BaCaY4O8 in F-43m | HSE | bulk modulus B$_0$: 115 GPa
rhombohedral TiMoC in R3m, Ta dopant on a Mo site (site 2 of 2), substituted fraction x = 1/8 | GGA-PBEsol | substitution energy: -0.30 eV
Tl3ClBr2 in C2/m, I substituting for Cl, 1 in 5 | HSE | substitution energy: 0.56 eV
tetragonal Ta$_2$Mo in P4/mmm | HSE | calculated VBM–CBM gap: 0.00 eV